- rhombohedral Ca1 La2 O6 Sn1 in R3: DFT-LDA energy of formation -3.2 eV per atom
- tetragonal Br1 I1 La2 O2 in P4mm: HISS+SOC volume 25 Å³ per atom